At the r2SCAN level, Ba2Si (Pnma) shows a mean atomic volume of 38.6 Å3/atom. According to PBEsol, harmonic, Bi2AcO4Cl (P4/mmm) has a lowest Γ-point optical phonon frequency (PBEsol, negative if imaginary) of 48 cm^-1, a PBEsol maximum zone-center phonon frequency without the nonanalytic term of 493 cm^-1, a PBEsol frequency of the softest cell-doubling mode (negative values denote imaginary modes) of 9 cm^-1, a most negative imaginary-mode wavenumber calculated with the PBEsol functional (0 if none) of 0 cm^-1, an upper edge of the PBEsol phonon spectrum of 524 cm^-1 and a centroid of the PBEsol phonon density of states of 229 cm^-1. At the DD-r2SCANH with spin-orbit coupling level, rubidium hexachloroplumbate(IV) (Rb2PbCl6) (Fm-3m) shows a bandgap difference (lowest direct − fundamental, DD-r2SCANH) of 0.00 eV. According to PBE, WRe3B5 (P63mc) has a magnetic moment per atom of 0.00 μB per atom. At the r2SCAN+rVV10 level, ScInTe2 (R-3m) shows a shear modulus of elasticity of 24.4 GPa and an elastic modulus of 60 GPa. At the r2SCANh level, Mg5Al2O8 (R3m) shows a mean atomic volume of 9.3 Å3/atom. At the r2SCAN+U level, LiFe2F7 (I212121) shows a highest magnetic moment on any atom of 4.08 μ_B, a saturation magnetisation μ_0M_s of 0.00 T and an E(lowest non-FM order) − E(FM) of -72 meV per magnetic atom. At the r2SCAN+rVV10 level, BaRuF6 (R-3) shows a mean atomic volume of 13.8 Å3/atom. According to r2SCAN+U, TlFeF3 (Cmmm) has a ρ of 7.21 g cm⁻³ and a decomposition energy ΔE_d (compound minus competing phases) of -18 meV/atom. According to r2SCAN+rVV10, MnPdTe (P4/nmm) has a magnetic moment per atom of 0.00 μB per atom. At the r2SCAN level, LaRhIn (P-62m) (no spin) shows a shear modulus of elasticity of 25 GPa and an elastic modulus of 68 GPa. At the r2SCAN level, LiMgAlH6 (R3) shows a magnetic moment per atom of 0.00 μB per atom. According to r2SCAN, YMnPt (Pnma) has a highest magnetic moment on any atom of 4.08 μ_B, a saturation magnetisation μ_0M_s of 0.00 T, a Fermi-level spin polarization magnitude of 0.0 % and an E(lowest non-FM order) − E(FM) of -38 meV per magnetic atom. According to r2SCAN+U, copper manganite (CuMn2O4) (I41/a) has a formation enthalpy of -1.64 eV/atom. At the r2SCAN+rVV10 level, Cs2LiYI6 (Fm-3m) shows a mean atomic volume of 41.7 Å3/atom. According to r2SCAN+rVV10, Li2CuP (P63/mmc) has a magnetic moment per atom of 0.00 μB per atom.